(001) ε-FeSi-type nickel monosilicide surface, film 11.3 angstroms in thickness; SevenNet-0 (machine-learned potential); surface energy: 0.6 J m-2
(0001) Mg₂Pt₃O₈ surface (R3̄m), film 4.8 angstroms in thickness; SevenNet-l3i5 (machine-learned potential); surface energy: 0.7 J m-2